DFT results

When aluminum arsenide (F-43m) (under [100] uniaxial compressive stress) is calculated with r²SCAN, the Al-As bond length (most elongated or least shortened bond) under a compressive strain of 10% is 2.441 Å, the Al-As bond length (most elongated or least shortened bond) under a compressive strain of 12% is 2.440 Å, the Al-As bond length (most elongated or least shortened bond) under a compressive strain of 14% is 2.440 Å, the Al-As bond length (most elongated or least shortened bond) under a compressive strain of 16% is 2.440 Å, the Al-As bond length (most elongated or least shortened bond) under a compressive strain of 18% is 2.441 Å and the Al-As bond length (most elongated or least shortened bond) under a compressive strain of 20% is 2.442 Å.